Computed values

We ran transition-state theory on ωB97M-V//r²SCAN+rVV10 on the reaction O-Zr(NEtMe)3* + NH3 → O-Zr(NH2)(NEtMe)2* + HNEtMe (co-reactant's ligand exchange; following O-H* + Zr(NEtMe)4 → O-Zr(NEtMe)3* + HNEtMe; the grafted Zr is bonded to one O and one OH of the surface) on alpha-cristobalite SiO₂ (101) surface, single silanol coverage 4.9 /nm² (lateral cell area of 1.63 nm²) (remark: r2SCAN+rVV10 missed its lab check on barriers; a lower path may exist; the products lie above the transition state) and found that its log10(k/s⁻¹) from the adsorbed state at 300 °C is 7.7 and its log10(k/s⁻¹) from the adsorbed state at 400 °C is 8.4.